DFT results

gaseous Cr(CO)4(NCMe), name: (acetonitrile)tetracarbonylchromium; ωB97X-D3(BJ); q<sub>Hirshfeld</sub>(Cr) 0.28 e; minimum Hirshfeld fragment charge of one carbonyl ligand -0.15 e; highest sum of the C and O Hirshfeld charges within one carbonyl ligand -0.08 e; Hirshfeld charge on the acetonitrile ligand 0.19 e